DFT results

When trigonal Na<sub>2</sub>SrSe<sub>2</sub> (P-3m1) (+1% biaxial strain parallel to (11-20)) is calculated with PBEsol+D3(BJ), the electron effective mass is 0.22 m_0.

We ran mBEEF on trigonal Cs<sub>6</sub>OSe<sub>2</sub> (P-3m1) (pressurized to 1 GPa) and found that its electron effective mass is 0.48 m_0.

We ran GGA-PBEsol on orthorhombic CsNa<sub>4</sub>Cl<sub>5</sub> (Immm) and found that its electron effective mass is 0.41 m_0.

When BaCdSeTe (R3m) is calculated with GGA-PBEsol, the electron effective mass is 0.13 m_0.

We ran HSE06+D3(BJ) on triclinic NbI<sub>5</sub> (niobium pentaiodide) (P-1) (pressurized to 8 GPa) (remark: doubtful) and found that its electron effective mass is 1.14 m_0.

When rhombohedral ZnMn<sub>2</sub>TiO<sub>6</sub> (R3) (-0.75% biaxial strain parallel to (0001)) is calculated with r2SCAN+rVV10, the electron effective mass is 2.10 m_0.

When TeAsCl (C2/m) is calculated with HSE06+D3, the electron effective mass is 0.29 m_0.

We ran SG4 on CuZnAlSe3 (Cm) and found that its electron effective mass is 0.10 m_0.

When trigonal Ca<sub>2</sub>Al<sub>2</sub>S<sub>2</sub>Se<sub>3</sub> (P-3m1) is calculated with HSE06+D3(BJ), the electron effective mass is 0.23 m_0.

We ran r²SCAN on trigonal SnPbMg<sub>2</sub>Se<sub>2</sub>Te<sub>2</sub> (P3m1) (remark: doubtful) and found that its electron effective mass is 0.36 m_0.

When monoclinic RbLiPb<sub>2</sub>S<sub>3</sub> (Cm) is calculated with GGA-PBEsol, the electron effective mass is 0.75 m_0.

We ran GGA-PBEsol on monoclinic RbAg<sub>2</sub>AuS<sub>2</sub> (C2/m) (C2/m ordered phase, 33% dissimilar pairs) and found that its electron effective mass is 0.38 m_0.

When monoclinic Sr<sub>6</sub>AsP<sub>2</sub>At<sub>3</sub> (C2/m) (uniaxially strained by -1% along [100]) is calculated with GGA-PBEsol (remark: doubtful), the electron effective mass is 0.41 m_0.

We ran GGA-PBEsol on orthorhombic BaCu<sub>2</sub>TiS<sub>4</sub> (I222) (pressurized to 4.5 GPa) (remark: doubtful: the gap is so narrow that the bands may be inverted) and found that its electron effective mass is 0.27 m_0.

When triclinic AlGa<sub>3</sub>Ge<sub>4</sub>O<sub>14</sub> (P1) is calculated with r²SCAN, the electron effective mass is 0.33 m_0.

We ran GGA-PBEsol on orthorhombic Cd<sub>2</sub>ZnS<sub>2</sub>Se (Imm2) and found that its electron effective mass is 0.10 m_0.

We ran HSE06+D3(BJ) on C2H4Bi4 (Cc) and found that its electron effective mass is 0.45 m_0.

We ran GLLB-SC on cubic C<sub>12</sub>O<sub>12</sub>Ru<sub>4</sub>S<sub>4</sub> (I-43m) (pressurized to 3 GPa) and found that its electron effective mass is 3.57 m_0.

When tetragonal Ba<sub>4</sub>SrO<sub>5</sub> (I4/m) is calculated with r²SCAN (remark: doubtful), the electron effective mass is 0.52 m_0.

We ran SCAN on InGaAl3P5 (R3m) and found that its electron effective mass is 0.36 m_0.

When cubic LiLuNiSn (F-43m) is calculated with LDA, the electron effective mass is 0.72 m_0.

When triclinic Ag<sub>2</sub>Zn<sub>2</sub>AlGaSe<sub>6</sub> (P1) (uniaxially strained by -3% along [010]) is calculated with r²SCAN, the electron effective mass is 0.13 m_0.

When tetragonal Ba<sub>4</sub>PTe<sub>2</sub>Br (I4/mmm) is calculated with r²SCAN, the electron effective mass is 0.39 m_0.

We ran TASK on orthorhombic Al<sub>4</sub>ZrGeO<sub>10</sub> (Amm2) and found that its electron effective mass is 0.82 m_0.

We ran vdW-DF on orthorhombic N<sub>3</sub>Cl (chlorine azide) (Cmc2<sub>1</sub>) (pressurized to 2 GPa) and found that its electron effective mass is 1.50 m_0.

We ran vdW-DF-cx on monoclinic CdN<sub>3</sub> (P2<sub>1</sub>/c) and found that its electron effective mass is 0.51 m_0.

When tetragonal Zr<sub>2</sub>N<sub>2</sub>O (I4/mmm) ((100) biaxial strain, ε<sub>∥</sub> = +3%, ε<sub>⊥</sub> = 0) is calculated with GGA-PBEsol (remark: doubtful), the electron effective mass is 0.35 m_0.

When cubic Rb<sub>2</sub>CaPbBr<sub>6</sub> (Fm-3m) is calculated with GGA-PBEsol, the electron effective mass is 0.41 m_0.

We ran GGA-PBEsol on tetragonal RbCdCl<sub>2</sub>Br (P4/mmm) and found that its electron effective mass is 0.21 m_0.

We ran GGA-PBEsol on GeSe2 (I-42d) and found that its electron effective mass is 0.54 m_0.

When tetragonal K<sub>2</sub>HgSiTe<sub>4</sub> (P4/nbm) (P-42m ordered phase, 100% dissimilar pairs) is calculated with SOGGA (remark: doubtful), the electron effective mass is 0.38 m_0.

When rhombohedral C<sub>3</sub>I<sub>3</sub>Sb<sub>3</sub> (R-3c) (pressurized to 3 GPa) is calculated with r2SCAN+rVV10, the electron effective mass is 0.58 m_0.